formula; space group; method; remark; result
Pd3Sn; Pmmn; PET-MAD-S 1.6 (machine-learned potential); without LO-TO splitting; highest-frequency Γ mode without LO–TO splitting 196 1/cm
BaZnAsF; P4/nmm; LDA; -; ΔH_f -1.98 eV per atom
RbLaSnBr6; P312; MACE-MPA-0 (machine-learned potential); -; ΔH_f -1.75 eV per atom
Ag2Ni3As; R-3m; mBEEF; doubtful: it includes the strain energy of another functional's geometry; ΔH_f -0.04 eV per atom
LiNbSe3; R3c; HISS+SOC; -; calculated band gap 1.30 eV
Zr3O; R-3c; r²SCAN; -; lowest zone-centre optic mode frequency (negative when imaginary) 113.3 1/cm
RbK2LaBr6; R3; MS0; -; ΔH_f -2.09 eV per atom
Si5C3Sn2; Imm2; optB88-vdW; doubtful: it includes the strain energy of another functional's geometry; ΔH_f 0.22 eV per atom